First-principles data

| Compound | Space group | System | Method | Result | observed |
|---|---|---|---|---|---|
| CdSn4Se5 | I4, #79 | in the unit cell of Sn4GeSe5 | LDA | N(E) within ~0.2 eV of EF 0.081 states/eV per atom | - |
| Hf3SSe4Te | P3m1, #156 | uniaxial strain ε = +1% along [11-20] | vdW-DF2 | N(E) within ~0.2 eV of EF 0.179 states/eV per atom | - |
| ZrNbCSn | P-3m1 | - | WC | N(E) within ~0.2 eV of EF 0.412 states/eV per atom | - |
| face-centered cubic Ag | - | uniaxial strain ε = -2% along [110] | WC | N(E) within ~0.2 eV of EF 0.257 states/eV per atom; average electron speed at the Fermi level 14.52 10⁵ m/s; Drude ħω_p (rms average over x, y and z) 9.321 eV; directionally averaged resistivity–mean free path product 8.364 10⁻¹⁶ Ω m²; E_strained − E_unstrained 1.909 meV atom⁻¹; tension-positive uniaxial stress -2.346 GPa | unstrained Ag (Fm-3m): plasma energy 9 eV (approximate, Drude plasma energy) |
| CrMo3 | Immm, #71 | +2% isotropic strain within the (001) plane | rMS-RPBEl | N(E) within ~0.2 eV of EF 0.657 states/eV per atom; average electron speed at the Fermi level 6.112 10⁵ m/s | - |
| As2O2Se | I4/mmm, #139 | - | GGA-PBEsol | N(E) within ~0.2 eV of EF 0.065 states/eV per atom | - |
| Ga2Au2ScCa | P-3m1, #164 | at 4 gigapascals | GGA-PBEsol | N(E) within ~0.2 eV of EF 0.388 states/eV per atom | - |
| In2Ga | C2/m | - | SG4 | N(E) within ~0.2 eV of EF 0.411 states/eV per atom | - |
| ZrZn7 | Fm-3m | - | r²SCAN | N(E) within ~0.2 eV of EF 0.524 states/eV per atom | - |
| MoSnSe4 | Cm, #8 | - | LDA | N(E) within ~0.2 eV of EF 0.401 states/eV per atom; modulus of rigidity (Hill average) 21.41 GPa; isotropic Young's modulus in the Voigt–Reuss–Hill (VRH) scheme 56.37 GPa; Poisson's ratio from the Hill-averaged bulk and shear moduli 0.317 | - |
| CsCl-type InPd | - | - | SOGGA | N(E) within ~0.2 eV of EF 0.332 states/eV per atom; average electron speed at the Fermi level 10.34 10⁵ m/s | - |
| Ru3LaB2 | P6/mmm, #191 | - | GAM | N(E) within ~0.2 eV of EF 0.711 states/eV per atom | - |